Simulation summary

B-ditantalum pentoxide in C2/c, Be atom occupying a Ta lattice site by r2SCAN with HSE06 band edges (remark: the host's gap is unsure; the carriers probably lie mostly on the host's atoms) -> (+3/+2) charge transition level above the VBM 0.80 eV, (+3/+2) charge transition level below the CBM 3.94 eV
gas-phase dissociation HfCl3(NHtBu)⁺ → HfCl3⁺ + NHtBu by ωB97M-V//ωB97X-D3(BJ) (remark: not checked against measurements) -> dissociation energy (T = 0 K) 3.56 eV